crystal, case, theory, remark, ¹⁴N isotropic hyperfine coupling constant [MHz], dipolar hyperfine coupling T of ¹⁴N (A∥ = A_iso + 2T) [MHz], C_Q(¹⁴N) [MHz], Voronoi atomic spin population ρ [electrons]
AlN, "nitrogen-site sulfur complexed with a missing aluminum atom (S_{N}–v_{Al}), charge +1, spin 3/2, about Cs symmetry, nucleus: N with 4 Al at 1.89 Å, 2.87 Å from the atom with the most spin, mean of 2 alike", DD-PBE0 on HSE06 geometries, the ground state is unsure, 1.39, 0.79, 0.12, 0.040